First-principles data

Compound & System & Functional & Remark & Zn 2p binding energy relative to the average for zinc in the defect-free film [eV] \\
\hline
amorphous In-Zn-O with In:Zn = 1:2 & Zn atom (with a share of the trapped electrons; neighbours O at 1.91 and 1.98 Å; nearest metal Zn at 2.46 Å; 1.92 Å from the defect) at an O vacancy holding one H (charge -1; as H on metal; the missing O was bonded to 5 Zn; nearest metals Zn at 1.8 Å, Zn at 1.9 Å, Zn at 2.1 Å, Zn at 2.2 Å and Zn at 2.3 Å) & HSE06 ΔSCF on r²SCAN geometries & not checked against measurements; a learned potential made the glass; it may ionize in a larger cell; metals trap two of the electrons, and in HSE06 such forms are almost never as stable as charge +1; without the cell's charged background, about 0.2 eV higher per unit of positive charge & -0.41 \\
amorphous In-Zn-O with In:Zn = 1:5 & Zn atom (neighbours O at 1.93, 1.98, 2.00 and 2.06 Å; nearest metal Zn at 2.76 Å), pristine, quenched model 5 & LAK ΔSCF on r²SCAN geometries & not checked against measurements; a learned potential made the glass & -0.07 \\